Simulation summary

HSE06@PBE gives strontium dichloride (SrCl₂) (P-62m, No. 189) a calculated band gap of 6.18 eV. Experiment gives SrCl2 (Fm-3m) a band gap of 7.5 eV.
DFT-PBE predicts that the neutral B vacancy (V_B) in cristobalite-like boron orthophosphate (supercell size: 30 atoms) has a calculated widest gap near the Fermi level of 5.997 eV and a calculated gap between filled and empty levels of 0.653 eV.